Simulation summary

polycrystalline fcc silver wire with 1 nm of insulating liner, trench twice as deep as wide, 295 K, diffuse walls, grains as long as the conductor is wide
functional: r²SCAN + a Boltzmann-Landauer line model
remark: not checked against measurements; some of the line model's inputs missed their lab checks; the comparison may favor copper; the grain boundaries' resistance may not be converged; the grain boundaries' resistance may depend on the cell
resistance ratio versus Cu with 1 nm liner at 10 nm trench width: 1.16
resistance ratio versus Cu with 1 nm liner at 20 nm trench width: 1.15
resistance ratio versus Cu with 1 nm liner at 50 nm trench width: 1.12